With r²SCAN+rVV10 with HSE06 band edges, we obtain for In on Cd's site in wurtzite CdSe (P63mc) (remark: this method missed its lab check) a most positive stable charge state of 1 e and a minimum stable charge state of 0.00 e. With r2SCAN, we obtain for an In atom (with a share of the trapped electrons; neighbours O at 2.13, 2.14, 2.35 and 2.55 Å; nearest metal In at 2.91 Å; 5.1 Å from the defect) at an O vacancy holding one H (charge -1; as H on metal; the missing O was bonded to 4 In; nearest metals In at 2.2 Å, In at 2.2 Å, In at 2.2 Å, In at 2.3 Å and In at 3.6 Å) in amorphous phase of In-Ga-Zn-O with 10:1:1 cation stoichiometry (remark: not checked against measurements; a learned potential made the glass; it may ionize in a larger cell; metals trap two of the electrons, and in HSE06 such forms are almost never as stable as charge +1; without the cell's charged background, about 0.2 eV higher per unit of positive charge; with the core hole its sign may differ) a ΔE_B(In 1s, initial state) with respect to the pristine-film In average of 0.24 eV and an In 1s binding energy shift in the initial-state approximation, relative to the same atom without the defect of -0.03 eV.